DFT results

Within DFT (LDA), t-ZrO2 (space group P42/nmc) with uncompensated vacancies on 6.25% of the O sublattice (Zr32O60 supercell, cell shape and volume relaxed to zero stress) (remark: not checked against measurements) is found to have a calculated Eg (counting any defect levels) of 0.56 eV.

Within HSE06 on r²SCAN+rVV10 geometries, an AbC AbC-stacked parallel HfSe2-on-ZrSe2 heterobilayer (site order bottom to top, uppercase = anion, coherently strained layers) (remark: not checked against measurements) is found to have a calculated Eg of 1.09 eV.

Within DFT (r2SCAN), Hf0.5Zr0.5O2 (T phase, P42/nmc symmetry) (in-plane lattice fixed to the polar phase's (011) plane at -2% biaxial strain, most stable orientation of this phase, one Hf16Zr16O64 special quasirandom structure) (remark: not checked against measurements; the tetragonal cell is distorted, and is tetragonal only on average) is found to have a calculated Eg of 4.25 eV.

antipolar o-HfO2 (Pbca) with 6.25% of cation sites occupied by Y and 6.25% by Nb (no applied stress, one SQS realization with cell contents Hf28Y2Nb2O64) was studied in HSE06 on r²SCAN+rVV10 geometries (remark: not checked against measurements), where its calculated Eg (counting any defect levels) equals 4.71 eV.

Within HSE06 on r²SCAN+rVV10 geometries, Hf0.5Zr0.5O2 (polar orthorhombic Pca2₁) doped with Y on 6.25% of the cation sublattice and charge-balanced by vacancies on 1.56% of O sites (in-plane lattice fixed to the polar phase's (001) plane at -3% biaxial strain, most stable orientation of this phase, one Hf15Zr15Y2O63 special quasirandom structure) (remark: not checked against measurements) is found to have a calculated Eg (counting any defect levels) of 4.96 eV.

Within DFT (r2SCAN), t-Hf0.75Zr0.25O2 (space group P42/nmc) with uncompensated vacancies on 6.25% of the O sublattice (no applied stress, one SQS realization with cell contents Hf24Zr8O60) (remark: not checked against measurements; the tetragonal cell is distorted, and is tetragonal only on average) is found to have a calculated Eg (counting any defect levels) of 0.85 eV.

Within HSE06 on r²SCAN+rVV10 geometries, Y/Ta co-doped tetragonal Hf0.5Zr0.5O2 (P42/nmc) with 6.25% Y and 6.25% Ta on the cation sites (in-plane lattice fixed to the polar phase's (001) plane at -2% biaxial strain, most stable orientation of this phase, one Hf14Zr14Y2Ta2O64 special quasirandom structure) (remark: not checked against measurements) is found to have a calculated Eg (counting any defect levels) of 5.45 eV.

Within DFT (LDA), antipolar orthorhombic (Pbca) ZrO2 with Sr on 6.25% of the cation sites and compensating vacancies on 3.12% of the O sites, with the dopants filling adjacent cation planes in turn, normal to the polar phase's b axis (Zr30Sr2O62 supercell, cell shape and volume relaxed to zero stress) (remark: not checked against measurements) is found to have a calculated Eg (counting any defect levels) of 3.52 eV.

polar orthorhombic ZrO2 with Ce substituting for 6.25% of the cations ((111) epitaxial film, biaxial strain of +3%, alloy modelled by one Zr30Ce2O64 SQS, spatially uniform switching where the spacer layers turn polar and the polar layers turn into spacers) was studied in HSE06 on r²SCAN+rVV10 geometries, where its calculated Eg (at the transition state) equals 4.02 eV.

Within HSE06 on r²SCAN+rVV10 geometries, wurtzite-type AlN with chromium substituted on 25% of the cation sites (cell relaxed to zero stress, single Al36Cr12N48 SQS, lowest-energy polarization inversion path found with no imposed uniformity, 48 f.u.) (remark: a structure has almost no gap, so the k-mesh may be too coarse; an electronic state is unsure) is found to have a calculated Eg (at the transition state) of 1.25 eV.

Within DFT (r2SCAN), HfO2 with the monoclinic P21/c structure, Mg acceptors on 3.12% of the cation sublattice, O-site vacancies (1.56%) providing charge compensation (in-plane lattice fixed to the polar phase's (001) plane at +3% biaxial strain, most stable orientation of this phase, one Hf31MgO63 special quasirandom structure) (remark: not checked against measurements) is found to have a calculated Eg (counting any defect levels) of 4.57 eV.

perovskite SrTiO3:Zr (1 Zr_Ti per 4 f.u.) ((111)-oriented film under -2% biaxial strain, space group P1) was studied in DD-PBE0 on r²SCAN+rVV10 geometries (remark: not checked against measurements; for one orientation of the dopants), where its calculated Eg equals 3.71 eV.

perovskite-type SrHfO3 (Pnma phase, (001) film biaxially strained by +1%) was studied in DFT (LDA) (remark: not checked against measurements), where its calculated Eg equals 4.13 eV.

Within HSE06 on r²SCAN+rVV10 geometries, Hf0.5Zr0.5O2 (polar orthorhombic Pca2₁) doped with Mg on 3.12% of the cation sublattice and charge-balanced by vacancies on 1.56% of O sites (in-plane lattice fixed to the polar phase's (001) plane at -2% biaxial strain, most stable orientation of this phase, one Zr16Hf15MgO63 special quasirandom structure) (remark: not checked against measurements) is found to have a calculated Eg (counting any defect levels) of 5.30 eV.

a 4-layer stack of GaS in AbbA BccB CaaC AbbA stacking (stacking listed bottom to top, anions in uppercase) was studied in HSE06 on r²SCAN+rVV10 geometries (remark: not checked against measurements), where its calculated Eg equals 2.55 eV.

Within HSE06 on r²SCAN+rVV10 geometries, Al/Sb co-substituted anatase TiO2 with 1 Al and 1 Sb on the Ti sublattice per 16 f.u. (lowest-energy ordering found, stress-free Pmm2 structure) (remark: not checked against measurements) is found to have a calculated Eg of 3.75 eV.